Computed values

[DFT-PBEsol] In2BiTe (space group Cmcm, orthorhombic), (001) surface, 9.2 Å thick: electronic DOS in a window of about ±0.2 eV centered on the Fermi energy = 0.347 states/eV per atom